Simulation summary

formula & system & method & remark & E(+2/0) − E$_{V}$, with E$_{V}$ of GaN [eV] \\
\hline
a Si dangling bond (backed by three N) with added SH near the interface of Si3N4 on the polar faces of GaN & 1.0 Å into the amorphous Si3N4 from interface 2, the N face, (000-1), of GaN against Si3N4 & r2SCAN & one site in one model; a lower structure may be missing; the passivant also bonds to other atoms; the passivant doesn't stay bonded at the defect; the defect moves or rebonds away from this site; a nearby site is lower; a lower state of another sort isn't counted; the same calculation in HSE06 missed its lab check & 1.66 \\